Calculated properties

1. Fe4Ga3Ge in P4/mmm: MACE-MPA-0 (machine-learned potential) (remark: doubtful: it relaxed to a cell whose proportions differ from the given one's by over 8%) volume per atom 12.4 A^3/atom
2. chalcopyrite AgAlS2 in I-42d, Na substituting for Al, 1 in 8: PET-OMat-S+D3(BJ) (machine-learned potential) substitution energy E_sub 2.86 eV
3. Au₄Mg₂SiGeS₆Se₂ in Cm: PET-MAD-S 1.6 (machine-learned potential) Hill shear modulus 16.92 GPa, E_Hill 44.78 GPa, highest Γ-point phonon frequency of the simulation cell 490.4 cm-1, enthalpy of mixing ΔH_mix from the Cm end members Au₂MgSiS₃Se and Au₂MgGeS₃Se 0.912 meV atom⁻¹, Hill-averaged Poisson ratio 0.323, polycrystalline longitudinal sound velocity 3.300 km s⁻¹
4. Be₂Ge₂PSb₂As in P1: DFT (r2SCAN) harmonic mean of the directional hole effective masses 0.150 mₑ, Hill shear modulus 50.94 GPa, E_Hill 122.8 GPa, enthalpy of mixing ΔH_mix from the C2 end members Be₂Ge₂PAs₃ and Be₂Ge₂PSb₃ 6.739 meV atom⁻¹, Hill-averaged Poisson ratio 0.205, polycrystalline longitudinal sound velocity 5.304 km s⁻¹
5. Mg₂CdZnTe₄ in Amm2, copper on the cadmium site, 1/4 substitution: hybrid DFT (HSE06) substitution energy E_sub 1.73 eV
6. Al₄P₃As in Pmm2, lead on the aluminum site (next to 4 P), 1/16 substitution: MS1 M_tot per cell 0.996 Bohr magnetons, maximum spin magnetic moment on a single atom 0.120 Bohr magnetons
7. Zr₂TiMo₃N₆ in P312, neutral titanium-on-molybdenum antisite (site 1 of 3), cell size N_atoms = 36: HISS mean density of states in a window of roughly ±0.4 eV centred on E_F 0.224 states/eV per atom
8. PtIn₅ in P2₁/m: DFT (r2SCAN) a 4.229 Å, lattice parameter b 8.424 Å, unit-cell parameter c 7.954 Å, density 9.052 g/cm³, avg. NN distance r_NN 2.843 Å, interaxial angle β in the conventional cell 95.10 °
9. In₂Ga₂ZnCuO₈ in Pm: SevenNet-l3i5 (machine-learned potential) Hill shear modulus 44.56 GPa, E_Hill 121.2 GPa, highest Γ-point phonon frequency of the simulation cell 600.9 cm-1, enthalpy of mixing ΔH_mix from the R3m end members InGaZnO₄ and InGaCuO₄ 11.81 meV atom⁻¹, Hill-averaged Poisson ratio 0.361, polycrystalline longitudinal sound velocity 5.772 km s⁻¹
10. ZrSnS4 in P1, Ga substituting for Sn (site 1 of 2), 1 in 4: optB88-vdW (remark: doubtful: it includes the strain energy of another functional's geometry) substitution energy E_sub 0.14 eV
11. TiNbV in P4/nmm: hybrid DFT (HSE06) mean density of states in a window of roughly ±0.2 eV centred on E_F 1.062 states/eV per atom
12. Ag₂GeS₃(100) slab in Imm2, 7.6-Å-thick slab: DFT (r2SCAN) γ_surf 0.24 J/m2